First-principles data

When IrSiS (#14) is calculated with r2SCAN, the average distance from the S site to its 4 nearest neighbors is 2.419 Å. When Hg₂CdMgS₄ (#8) is calculated with r2SCAN, the average distance from the S site to its 4 nearest neighbors is 2.533 Å. When InHg₂CuS₄ (#8) is calculated with PBEsol, the average distance from the S site to its 4 nearest neighbors is 2.470 Å.